Computed values

Crystal, Space group, System, Functional, Remark, "Binding energy to the dislocation (positive if they attract, Fermi level 0.07 eV above the valence band) [eV]", "Binding energy to the dislocation (positive if they attract, Fermi level 0.59 eV above the valence band) [eV]"
Si, Fd-3m, "interstitial H at the 90° Shockley partial, Burgers vector 1/6⟨112⟩, line along ⟨110⟩, glide plane (111), core structure: glide set, with the double-period reconstruction, one defect per 15.4 Å of line", r²SCAN, this method missed its lab check, 0.44, 0.61